DFT results

At the DFT-PBE level, Hf11VO24 [Pmm2] shows a mass density of 9.777 g/cm³, a mean NN distance of 2.026 Å, a cell parameter a of 7.236 Å, a unit-cell edge length b of 10.69 Å, a length of lattice vector c of 5.266 Å and a mean distance between the Hf site and its first-shell neighbors of 2.201 Å.
According to DFT-PBEsol, CaCd2AsBi [P3m1] has a mass density of 6.890 g/cm³, a mean NN distance of 2.854 Å, a cell parameter a of 4.551 Å, a length of lattice vector c of 7.375 Å and a mean distance between the Cd site and its first-shell neighbors of 2.949 Å.
At the DFT-PBEsol level, Mn2 Pd1 Pt1 [Pmmm] (remark: not the ground state) shows a mass density of 11.78 g/cm³, a mean NN distance of 2.677 Å, a cell parameter a of 2.906 Å, a unit-cell edge length b of 3.436 Å, a length of lattice vector c of 5.809 Å and an avg. NN distance at the Mn site (12 neighbors) of 2.754 Å.
At the DFT-PBE level, O4 Ta1 Ti1 [Cmmm] shows a mass density of 7.071 g/cm³, a mean NN distance of 2.018 Å, a cell parameter a of 6.678 Å, a unit-cell edge length b of 6.814 Å, a length of lattice vector c of 3.022 Å and an avg. NN distance at the Ti site (6 neighbors) of 2.024 Å.
At the DFT-PBE level, I2 Na1 Tl1 [P4/mmm] shows a mass density of 5.484 g/cm³, a mean NN distance of 3.587 Å, a cell parameter a of 4.163 Å, a length of lattice vector c of 8.405 Å and an avg. NN distance at the Na site (8 neighbors) of 3.557 Å.
According to r2SCAN+rVV10, Ti2CSe2 [I4/mmm] has a mass density of 4.538 g/cm³, a mean NN distance of 2.287 Å, a cell parameter a of 4.093 Å, a length of lattice vector c of 11.61 Å and an avg. NN distance at the Se site (4 neighbors) of 2.648 Å.
At the DFT-PBEsol level, La1 O6 V2 Y1 [P-3m1] shows a mass density of 5.454 g/cm³, a mean NN distance of 2.031 Å, a cell parameter a of 3.515 Å, a length of lattice vector c of 12.11 Å and an avg. NN distance at the V site (2 neighbors) of 1.943 Å.
According to DFT-PBEsol, Al1 As6 Ga5 [Cm] has a mass density of 5.021 g/cm³, a mean NN distance of 2.450 Å, a cell parameter a of 14.87 Å, a unit-cell edge length b of 4.000 Å, a length of lattice vector c of 9.544 Å and a cell angle beta (conventional cell) of 105.9 deg.
According to DFT-PBEsol, Ag1 Ba6 In1 [P-6m2] has a mass density of 5.335 g/cm³, a mean NN distance of 3.641 Å, a cell parameter a of 7.991 Å, a length of lattice vector c of 5.890 Å and an avg. NN distance at the Ba site (12 neighbors) of 3.887 Å.
At the DFT-PBEsol level, BaTiIr6Si4 [P6/mmm] shows a mass density of 12.32 g/cm³, a mean NN distance of 2.538 Å, a cell parameter a of 5.561 Å, a length of lattice vector c of 7.299 Å and an avg. NN distance at the Ti site (20 neighbors) of 3.304 Å.
According to DFT-PBEsol, F1 Ga2 Sb1 [R-3m] has a mass density of 6.545 g/cm³, a mean NN distance of 2.737 Å, a cell parameter a of 4.445 Å, a length of lattice vector c of 12.46 Å and an avg. NN distance at the F site (6 neighbors) of 2.698 Å.
At the DFT-r2SCAN level, Ni3 Pd1 Si4 [Pm] shows a mass density of 6.478 g/cm³, a mean NN distance of 2.300 Å, a cell parameter a of 5.259 Å, a unit-cell edge length b of 3.351 Å, a length of lattice vector c of 5.743 Å and a cell angle beta (conventional cell) of 90.26 deg.
At the DFT-r2SCAN level, C3 Hf2 Zr1 [I4/mmm] shows a mass density of 10.56 g/cm³, a mean NN distance of 2.318 Å, a cell parameter a of 3.298 Å, a length of lattice vector c of 13.99 Å and an avg. NN distance at the Zr site (6 neighbors) of 2.337 Å.
At the rev-vdW-DF2 level, Pt1 S1 Te1 [P3m1] shows a mass density of 8.778 g/cm³, a mean NN distance of 2.565 Å, a cell parameter a of 3.770 Å, a length of lattice vector c of 10.90 Å and an avg. NN distance at the Pt site (6 neighbors) of 2.565 Å.
According to DFT-PBE, Ni3 O6 S1 [R3] (spins alternating (10-10) planes) has a mass density of 5.260 g/cm³ and a mean NN distance of 1.807 Å.
At the DFT (LDA) level, Hf3 O8 Sn1 [Amm2] shows a mass density of 10.10 g/cm³, a mean NN distance of 2.032 Å, a cell parameter a of 3.515 Å, a unit-cell edge length b of 7.104 Å, a length of lattice vector c of 10.30 Å and an avg. NN distance at the Sn site (4 neighbors) of 2.042 Å.
According to DFT-PBE, ordered Cd0.5Hg0.5Se [R3m] has a mass density of 6.447 g/cm³, a mean NN distance of 2.696 Å, a cell parameter a of 4.414 Å, a length of lattice vector c of 21.57 Å and an avg. NN distance at the Se site (4 neighbors) of 2.701 Å.
According to DFT-PBEsol, Ge1 In1 [Pm-3m] has a mass density of 7.133 g/cm³, a mean NN distance of 3.049 Å, a cell parameter a of 3.521 Å and an avg. NN distance at the Ge site (8 neighbors) of 3.049 Å.
At the DFT-PBEsol level, Cu1 Ga5 Te8 [P-42m] shows a mass density of 5.807 g/cm³, a mean NN distance of 2.603 Å, a cell parameter a of 5.881 Å, a length of lattice vector c of 11.85 Å and an avg. NN distance at the Te site (3 neighbors) of 2.632 Å.
According to DFT-PBEsol, Li1 Pd1 [R-3m] has a mass density of 6.974 g/cm³, a mean NN distance of 2.612 Å, a cell parameter a of 2.737 Å, a length of lattice vector c of 12.48 Å and a minimum distance from Pd to any other atom of 2.612 Å.
At the DFT-PBE level, B2 nickel monosilicide shows a mass density of 6.305 g/cm³, a mean NN distance of 2.458 Å, a cell parameter a of 2.838 Å and an avg. NN distance at the Ni site (8 neighbors) of 2.458 Å. In experiments on NiSi (Pnma), the density is 5.99 g/cm³.
According to DFT-PBEsol, cubic calcium fluoride (+3% uniaxial strain along [001]) has a mass density of 3.192 g/cm³, a mean NN distance of 2.364 Å, a minimum first-shell coordination distance d_min of F of 2.364 Å, a largest F–ligand distance in the first coordination shell of 2.364 Å and a mean strain normal to the load axis of -0.644 %. Experiment gives unstrained CaF2 (CaF2 type, Fm-3m) a density of 3.18 g/cm³.
At the DFT-PBE level, Zn2MoWO8 [I-4] shows a mass density of 5.193 g/cm³, a mean NN distance of 1.824 Å, a cell parameter a of 4.629 Å, a length of lattice vector c of 16.07 Å and an avg. NN distance at the Zn site (8 neighbors) of 2.635 Å.
At the DFT-PBE level, CuNbO3 [R-3] shows a mass density of 5.759 g/cm³ and a cell parameter a of 5.290 Å.